First-principles data

According to r2SCAN+D4, CsAuZnTe2 (space group Cmme) has an E_form of -0.68 eV atom⁻¹.
According to hybrid DFT (HSE06), Ni12 Sb1 Sn3 (space group P4/mmm) (remark: doubtful: it includes the strain energy of another functional's geometry) has an E_form of -0.17 eV atom⁻¹.
At the DFT (PBEsol) level, SrLaZn2Si2 (space group P-3m1) shows an E_form of -0.56 eV atom⁻¹.
At the DFT (LDA) level, Ba1 Br2 H4 O2 (space group C2/c) (remark: doubtful: it includes the strain energy of another functional's geometry) shows an E_form of -1.70 eV atom⁻¹. As measured, it has a formation enthalpy of -1356 kJ/mol (monoclinic).
At the DFT (PBEsol) level, VCo2NiSi5 (space group P3m1) shows an E_form of -0.52 eV atom⁻¹.
At the hybrid DFT (HSE06) level, Pd5 Ti2 (space group C2/c) (remark: doubtful: it includes the strain energy of another functional's geometry) shows an E_form of -0.68 eV atom⁻¹.
At the hybrid DFT (HSE06) level, Al6 Au1 Hf2 Ni2 Pt3 Zr4 (space group Cm) shows an E_form of -0.95 eV atom⁻¹.
According to MACE-MPA-0 (machine-learned potential), Ce1 Cu1 O1 Te1 (space group P4/nmm) has an E_form of -1.86 eV atom⁻¹.